{"formula": "ordered ZnS0.5Se0.5", "sg": "P-4m2, #115", "case": "+2% biaxial strain in the (001) plane", "xc": "r2SCAN+rVV10", "calculated band gap [eV]": 1.88}
{"formula": "CsMgBiH6", "sg": "P3m1, #156", "xc": "r2SCAN meta-GGA", "remark": "doubtful: the cell is unstable against strain in DFT", "bulk modulus [GPa]": 9}
{"formula": "V2O2Te", "sg": "I41md, #109", "case": "at 15 GPa", "xc": "MACE-MPA-0 (machine-learned potential)", "volume [Å³/atom]": 14.4}
{"formula": "Ti3Nb2Ru5", "sg": "P2/m", "case": "+1.6% uniaxial strain along [100]", "xc": "AM05", "density of states within about 0.2 eV of the Fermi level [states/eV per atom]": 0.743}
{"formula": "simple cubic arsenic", "measured": "As (R-3m): bulk modulus = 59 GPa", "xc": "SevenNet-0 (machine-learned potential)", "bulk modulus [GPa]": 78}
{"formula": "Sc3Y2Al3N8", "sg": "Cm", "case": "-2.4% biaxial strain in the (010) plane, other dimensions held", "xc": "r2SCAN meta-GGA", "electron effective mass [m_e]": 0.42}
{"formula": "PbSe2O5", "sg": "P21/c", "case": "-0.5% uniaxial strain along [010]", "xc": "r2SCAN meta-GGA", "longest distance from Se to its first shell of neighbours [Å]": 1.855, "mean transverse strain [%]": 0.106}
{"formula": "Mn6InO8", "sg": "R-3m, #166", "xc": "r2SCAN meta-GGA", "largest spin moment on one atom [μB]": 4.280}
{"formula": "CoAg2Cu", "sg": "Pmm2", "case": "at 12 GPa", "xc": "DFT-LDA", "density of states within about 0.2 eV of the Fermi level [states/eV per atom]": 0.888, "spin polarisation near the Fermi level [%]": -67.81, "largest spin moment on one atom [μB]": 1.580}
{"formula": "TaMnFe4", "sg": "P-6m2, #187", "xc": "r2SCAN meta-GGA", "density of states within about 0.4 eV of the Fermi level [states/eV per atom]": 0.503, "spin polarisation near the Fermi level [%]": 5.50, "largest spin moment on one atom [μB]": 3.504}
{"formula": "PtMg2", "sg": "Fm-3m, #225", "xc": "DFT (PBEsol)", "bulk modulus [GPa]": 76}
{"formula": "Ta3Ge4Si2", "sg": "C2, #5", "case": "+0.75% shear strain between [010] and [001]", "xc": "LAK", "calculated band gap [eV]": 0.00}
{"formula": "ordered SnS0.5Se1.5", "sg": "C2, #5", "xc": "MACE-MPA-0 (machine-learned potential)", "formation energy [eV/atom]": -0.32}
{"formula": "HfSnSe4", "sg": "P-4m2, #115", "xc": "MACE-MPA-0 (machine-learned potential)", "formation energy [eV/atom]": -0.62}
{"formula": "HfTaN", "sg": "Pmn21", "case": "Pmn21 order with 42% unlike pairs", "xc": "optB88-vdW", "density of states within about 0.4 eV of the Fermi level [states/eV per atom]": 0.389}
{"formula": "Ag2HgI4", "sg": "I-4", "xc": "DFT (PBE)", "formation energy [eV/atom]": -0.42}